DFT results

According to r2SCAN ΔSCF on r2SCAN+rVV10 geometries, a surface O atom (bonded to Si, and to Si of the adsorbate; level with the adsorbate-free surface's top heavy atom) beside reacted SiHCl3 (split into Cl3Si (on O) and H (on Si)) on dried a-SiO₂ slab with a free OH coverage of 1.4 nm⁻² and strained Si exposed at the surface (at a coverage of 0.69/nm²) (remark: its lab check passed, but had no case like this; one small patch, and a learned potential made the glass; the surface is metastable, as it has a lower form; other products may be lower) has a binding energy E_b of the oxygen 1s level with respect to the vacuum level of the surface without adsorbates (calibrated to one measured line) of 538.09 eV, an O 1s chemical shift referenced to the substrate's own O 1s line of -0.08 eV, an initial-state contribution to the O 1s core-level shift relative to the substrate peak of -0.02 eV and a relaxation contribution to the O 1s chemical shift with respect to the substrate peak of -0.06 eV.
According to HSE06 ΔSCF on r2SCAN+rVV10 geometries, a surface O atom (bonded to Hf, and to Ta of the adsorbate; 0.2 Å above the adsorbate-free surface's top heavy atom) beside the adsorbed product of the step O-H* + TaCl5 → O-TaCl4* + HCl on hydroxylated monoclinic HfO₂ (1̄11) facet with 2.3 terminal OH and 2.3 μ-OH groups per nm² (at a coverage of 0.76/nm²) (remark: its lab check passed, but had no case like this; the product may have lower forms) has a binding energy E_b of the oxygen 1s level with respect to the vacuum level of the surface without adsorbates (calibrated to one measured line) of 535.60 eV and an O 1s chemical shift referenced to the substrate's own O 1s line of 0.40 eV.
At the r2SCAN ΔSCF on r2SCAN+rVV10 geometries level, a surface O atom (bonded to 3 Al, and to C of the adsorbate; level with the adsorbate-free surface's top heavy atom) beside intact adsorbed CO2 on bare α-Al2O3(0001) (coverage 0.73 per nm²) shows a binding energy E_b of the oxygen 1s level with respect to the vacuum level of the surface without adsorbates (calibrated to one measured line) of 538.43 eV, an O 1s chemical shift referenced to the substrate's own O 1s line of 3.09 eV, an initial-state contribution to the O 1s core-level shift relative to the substrate peak of 2.64 eV and a relaxation contribution to the O 1s chemical shift with respect to the substrate peak of 0.45 eV.